First-principles data

defect complex of an oxygen vacancy and an added nitrogen atom near the a-HfO₂/a-In₃GaZn₂O₈ heterointerface, d_int = 0.5 Å (in a-In₃GaZn₂O₈, from interface #2) | HISS (remark: one site in one model; shallow levels aren't counted; the defect moves or rebonds away from this site; includes a wider rearrangement of the stack; a more oxidized form may be more stable) | stable charge state at the VBM of amorphous In₃GaZn₂O₈: 5 e